Simulation summary

Formula, Space group, System, Method, Remark, Result
o-Hf0.5Zr0.5O2(100) on a-SiO2, -, Hf atom (bonded to 2 F at 1.92 to 2.14 Å and 4 O at 1.95 to 2.25 Å; bonded to the added F; 0.9 Å into the orthorhombic Hf0.5Zr0.5O2 from the interface) at an O vacancy with added 2 F (charge 0; at the interface) in a stack, PBEsol ΔSCF on HSE06 geometries, atoms' shifts narrowly missed their lab check; one small model of the interface; the alloy is an ordered stand-in; the frozen core made Hf's shifts 21% too large in test molecules, "Hf 4f core-level binding-energy shift relative to the mean line inside the defect-free orthorhombic Hf0.5Zr0.5O2 -0.14 eV; initial-state contribution to the Hf 4f core-level shift, referenced to the mean line in defect-free orthorhombic Hf0.5Zr0.5O2 -0.50 eV; final-state binding-energy shift ΔE_final of Hf 4f w.r.t. the interior average of defect-free o-phase Hf0.5Zr0.5O2 0.36 eV"
amorphous oxide of Ga and Zn in the atomic ratio 1:2, -, "O atom (neighbours Ga at 1.84 Å (which has 4 O), Zn at 1.89 Å (4 O), Ga at 1.90 Å (4 O); 2.04 Å from the defect) at an O vacancy (charge +2; the missing O was bonded to 1 Ga and 2 Zn; nearest metals Zn at 1.9 Å, Ga at 2.2 Å, Zn at 2.6 Å, Ga at 3.2 Å and Ga at 3.9 Å)", HSE06 ΔSCF on r²SCAN geometries, "not checked against measurements; a learned potential made the glass; includes a lasting rearrangement of the glass; without the cell's charged background, about 0.2 eV higher per unit of positive charge", O 1s core-level shift (CLS) from the mean O binding energy in the pristine film 1.25 eV
product complex of the gas-phase abstraction Al(CH3CH(CH3)O)(CH3)2 + NH2 → Al(CH3C(CH3)O)(CH3)2 + NH3, -, doublet, ωB97X-D3(BJ), -, "entropy difference ΔS vs. free reactants (298 K, 1 bar) -150.9 J/(mol K); length of the additional Al-N bond between the two reactants 2.06 Å; Mayer bond order of the additional Al–N bond between the two reactants 0.52; sum of Hirshfeld atomic charges Σq over the fragment from reactant 1 -0.14 e; net spin population (α − β) on the first reactant moiety 0.98"
N_Si near the Si3N4/Si(001) interface, -, 9.0 Å into the Si from interface 2, TASK, one site in one model; the same calculation in HSE06 missed its lab check, 0/-1 CTL with respect to the VBM of Si 0.74 eV
gaseous CuCl(OH), -, name: chloro(hydroxo)copper, binary-encounter-Bethe (BEB) theory on G0W0 levels//ωB97X-D3(BJ), not checked against measurements, total electron impact ionisation cross-section at 100 eV 8.28 Å²; total electron impact ionisation cross-section at 200 eV 7.35 Å²; total electron impact ionisation cross-section at 500 eV 4.88 Å²; total electron impact ionisation cross-section at 1000 eV 3.14 Å²
a single Sn adatom on Ru(10-10), -, -, transition-state theory on PBEsol, the same calculation in r2SCAN+rVV10 missed its lab check on barriers, "rate constant k_hop(25 °C) per path, easiest direction 2e+08 s⁻¹; rate constant k_hop(100 °C) per path, easiest direction 1.4e+09 s⁻¹; rate constant k_hop(250 °C) per path, easiest direction 1.2e+10 s⁻¹; rate constant k_hop(400 °C) per path, easiest direction 4.2e+10 s⁻¹"
amorphous oxide with a metal composition of In:Ga:Zn = 3:2:1, -, "O atom (bonded to 2 In, 1 Ga and 1 Zn at 1.87 to 2.21 Å), defect-free, quenched sample 3", HSE06 on r²SCAN geometries, "such values missed their lab check; a learned potential made the glass; the sign means little, as η is near 1", ¹⁷O NMR quadrupolar coupling parameter C_Q -2.93 MHz
rock-salt MgO, -, "C_{O}, net spin 1 μB at charge +3 and 2 μB at charge +2, in a metastable form at charge +2", HSE06, "it has rearranged away from the named sites; one charge is never the lowest (negative U); a lower electronic state was found; such barriers missed their lab check, and real ones can be far lower", "nonradiative electron capture barrier in the Marcus approximation, charge state +3 before capture 0.16 eV; classical hole-capture energy barrier from the crossing of the configuration-coordinate curves, initial charge +2 1.32 eV; nonradiative hole capture barrier in the Marcus approximation, charge state +2 before capture 0.99 eV"
amorphous oxide of In and Ga in the atomic ratio 1:1, -, nearest metal to an H on metal at interstitial H (charge -1), r²SCAN ΔSCF, "not checked against measurements; a learned potential made the glass; without the cell's charged background, about 0.2 eV higher per unit of positive charge; some sites include a lasting rearrangement of the glass; most sites probably have a lower form", "average Ga 2p chemical shift at 20 gallium sites from the mean gallium binding energy in the defect-free film -0.31 eV; minimum Ga 2p core-level shift (CLS) across 20 Ga sites, referenced to the mean Ga binding energy in the defect-free film -0.65 eV; XPS binding-energy shift of Ga 2p from the gallium average in the defect-free film (highest value among 20 sites where the probed atom is Ga) 0.12 eV; Ga 2p core-level binding energy shift relative to the Ga average in the defect-free film, averaged over the 7 sites bonded to 3 O and 1 H -0.19 eV; Ga 2p core-level binding energy shift relative to the Ga average in the defect-free film, averaged over the 12 sites bonded to 4 O and 1 H -0.36 eV; average In 3d chemical shift at 12 indium sites from the mean indium binding energy in the defect-free film -0.24 eV"
W, Im-3m, "random substitution of tungsten by platinum, 12.0 per 100 lattice sites", r²SCAN on PBEsol geometries, -, approx. W share of PDOS(EF) 85 %; approx. Pt share of PDOS(EF) 15 %
pair of W(110) electrodes separated by amorphous Al2O3, -, W atom (bonded to 9 W at 2.68 to 3.21 Å and 1 Al at 2.78 Å; in the electrode's outer plane) in a stack, r²SCAN ΔSCF, "atoms' shifts narrowly missed their lab check; one small model of the interface; the stack has a lower, rebuilt form", "W 4f7/2 BE (vs. EF, calibrated to one measured line) 30.82 eV; ΔEB(W 4f) relative to the mean line inside the electrode -0.28 eV"
gaseous B(CF3)3, -, name: tris(trifluoromethyl)borane, binary-encounter-Bethe (BEB) theory on G0W0 levels//ωB97X-D3(BJ), not checked against measurements, total electron impact ionisation cross-section at 15 eV 0.0757 Å²; total electron impact ionisation cross-section at 20 eV 1.50 Å²; total electron impact ionisation cross-section at 30 eV 6.16 Å²; total electron impact ionisation cross-section at 50 eV 11.9 Å²; total electron impact ionisation cross-section at 70 eV 14.4 Å²; total electron impact ionisation cross-section at 100 eV 15.8 Å²
rupture of the Si–N linkage upon H2F3⁻ attack on Si(NH2)F2–N(SiH3)2 (a molecular model of silicon nitride) in aqueous media, -, "3 further explicit waters, etchant at 1 mol/L, associative path", ωB97M-V/C-PCM//B3LYP-D4, this method missed its lab check; the change with temperature is unreliable; ωB97M-V's Si-N barriers are far below those from measured etch rates, common logarithm of the transition-state theory (TST) rate per bond per second in 1 molar etchant at 80 °C 5.1
(0001) surface of GaN with an Cl : top-Ga ratio of 3 : 4, -, "ligand transfer Cl* + Hhfac → hfac* + HCl, which hands hfac to a top Ga atom (originally bonded to 3 N and 2 Cl), 1.05 nm² cell", rev-vdW-DF2//r²SCAN+rVV10, not checked against measurements; the polar slab has an unscreened field, "adsorption energy E_ads prior to reaction, with negative values for exothermic adsorption -0.40 eV; ΔE_rxn (separated reactants → separated products, lowest-energy surface configuration found) 0.64 eV"
amorphous MgAl2O4, -, "one He atom, at one cell's bottleneck, in a ring of 3 Al, 1 Mg and 4 O atoms, centred 1.67 Å from the nearest atom of the undisturbed glass, closest contact He to Al 2.06 Å", r²SCAN+rVV10, not checked against measurements; a learned potential made the glass, "permeation energy barrier ΔE_perm (top of the easiest pathway through the glass, with the free gas as zero) 1.42 eV; diffusion activation energy ED (maximum along the most favourable pathway through the glass, measured from the most stable site) 1.24 eV; ΔZPE (permeation barrier) 0.07 eV"
amorphous oxide of In and Zn in the atomic ratio 1:2, -, "In atom (with a share of the trapped electrons; neighbours O at 2.09, 2.11 and 2.13 Å; nearest metal Zn at 2.74 Å; 1.59 Å from the defect) at an O vacancy (charge 0; the missing O was bonded to 2 In and 1 Zn; nearest metals In at 1.6 Å, Zn at 1.6 Å, In at 2.1 Å, Zn at 2.9 Å and Zn at 3.2 Å)", r²SCAN, a learned potential made the glass, additional s electron count in the atom's sphere compared with its defect-free value 0.11